Simulation summary

| crystal | space group | case | theory | remark | lowest principal value of the saddle's elastic dipole less the ground state's orientation average (positive if it expands the crystal) [eV] | middle principal value of the saddle's elastic dipole less the ground state's orientation average (positive if it expands the crystal) [eV] | highest principal value of the saddle's elastic dipole less the ground state's orientation average (positive if it expands the crystal) [eV] |
|---|---|---|---|---|---|---|---|
| hexagonal lanthana | - | interstitial Zr (Zr_{i}) diffusion, path: the lowest for long-range travel within one plane, charge +2 | DFT-HSE06 | a rival form or path lies close; the supercell may bias an open shell's anisotropy; not checked against measurements | 1.4 | 5.4 | 24.6 |
| Cu2O | Pn-3m | Ni migration by the interstitial mechanism, path: the lowest for long-range travel, charge +1 | DFT-r2SCAN | a rival form or path lies close; the supercell may bias an open shell's anisotropy; a doubtful electronic state; not checked against measurements | -6.4 | -4.7 | -2.6 |
| rutile germania | - | interstitial Mo (Mo_{i}) diffusion, path: the lowest for long-range travel along one line, charge +2 | DFT-PBEsol | a rival form or path lies close; the supercell may bias an open shell's anisotropy; not checked against measurements | -23.4 | -8.1 | 4.5 |
| zinc blende gallium(III) phosphide | - | interstitial Sb (Sb_{i}) diffusion, path: the lowest for long-range travel, charge -1 | DFT-PBEsol | a rival form or path lies close; not checked against measurements | -10.5 | 1.9 | 5.0 |
| ZB indium(III) phosphide | - | interstitial Ga (Ga_{i}) diffusion, path: the lowest for long-range travel, charge +3 | DFT-PBEsol | the same calculation in r2SCAN missed its lab check | 1.1 | 4.7 | 5.8 |
| bixbyite yttria | - | interstitial Sb (Sb_{i}) diffusion, path: the lowest for long-range travel, charge -1 | DFT-HSE06 | a rival form or path lies close; not checked against measurements | -15.0 | -3.1 | 10.6 |
| cubic BAs | F-43m | Ni migration by the interstitial mechanism, path: the lowest for long-range travel, charge 0 | DFT-r2SCAN | not checked against measurements | 0.1 | 1.0 | 1.9 |
| osbornite (titanium mononitride) | - | Ti-vacancy-assisted migration of Ti-site vanadium, path: the lowest for long-range travel | RPBE | a rival form or path lies close; not checked against measurements | 5.2 | 6.7 | 23.3 |
| wurtzite beryllia | - | Be-vacancy-assisted migration of Be-site Cd, path: the lowest for long-range travel within one plane, charge -2 | DFT-PBEsol | a rival form or path lies close; not checked against measurements | -6.6 | 2.2 | 5.8 |
| face-centered cubic platinum | - | Pt-vacancy-assisted migration of Pt-site Pd, path: the lowest for long-range travel | RPBE | a rival form or path lies close; the same calculation in PBEsol missed its lab check | 0.4 | 3.1 | 9.8 |
| c-boron nitride | - | interstitial Ag (Ag_{i}) diffusion, path: the lowest for long-range travel, charge +1 | DFT-HSE06 | not checked against measurements | -25.8 | 5.8 | 37.1 |
| rock salt magnesia | - | interstitial Sb (Sb_{i}) diffusion, path: the lowest for long-range travel, charge -1 | DFT-r2SCAN | not checked against measurements | -1.8 | 2.6 | 13.0 |
| anatase titania | I41/amd | interstitial La (La_{i}) diffusion, path: the lowest for long-range travel within one plane, charge +3 | DFT-PBEsol | a rival form or path lies close; not checked against measurements | -15.1 | -10.6 | -0.8 |
| cubic scandia | - | Sc-vacancy-assisted migration of Sc-site Ga, path: the lowest for long-range travel, charge -3 | DFT-HSE06 | a rival form or path lies close; not checked against measurements | -9.7 | -2.3 | 4.5 |
| HfSiO4 | I41/amd | N migration by the interstitial mechanism, path: the lowest for long-range travel, charge +3 | DFT-r2SCAN | not checked against measurements | -2.6 | 5.1 | 7.7 |
| Si2N2O | Cmc21 | C migration by the vacancy mechanism, path: the lowest for long-range travel along one line, on N's site, paired with a vacancy of N, charge 0 | DFT-PBEsol | a rival form or path lies close; not checked against measurements | -4.6 | 8.0 | 10.7 |
| beta-silicon carbide | - | interstitial Mn (Mn_{i}) diffusion, path: the lowest for long-range travel, charge +1 | DFT-HSE06 | a change of spin could lower the barrier; not checked against measurements | -2.8 | 9.0 | 28.3 |
| theta-aluminum oxide | - | interstitial Be (Be_{i}) diffusion, path: the lowest for long-range travel along one line, charge +2 | DFT-HSE06 | a rival form or path lies close; not checked against measurements | -11.4 | -1.6 | 14.0 |